| formula | space group | case | method | median ħω of optical transitions [eV] |
|---|---|---|---|---|
| MgZnC | P4/nmm, tetragonal | 1/1 superlattice | hybrid DFT (HSE06) | 5.553 |